Simulation summary

amorphous In-Ga-Zn oxide (In:Ga:Zn = 1:1:2), In atom (bonded to 5 O at 2.07 to 2.25 Å), defect-free, quenched sample 6 / r2SCAN with semicore states (remark: such values missed their lab check, which had only other elements; a learned potential made the glass; the sign means little, as η is near 1) / ¹¹⁵In quadrupolar coupling constant C_Q 240 MHz
saddle point for the gas-phase MoCl4 + SiH2Cl2 → MoHCl3 + SiHCl3 ligand-exchange reaction, triplet pathway / ωB97X-V / incipient Si–Cl bond distance 2.37 Å / forming-bond Si-Cl Mayer BO 0.66